First-principles data

| Crystal | System | Functional | Remark | E_seg,min (from a bulk Si interstitial site, negative if bound) [eV] |
|---|---|---|---|---|
| interstitial H at the Σ9 (221)[1-10] symmetric tilt grain boundary in diamond-cubic Si | charge -1e, solute coverage 1/1.33 nm⁻² | DD-PBE0 | not checked against measurements; no finite-size charge correction; its zero is rough, as the thin grains aren't like the bulk | -0.19 |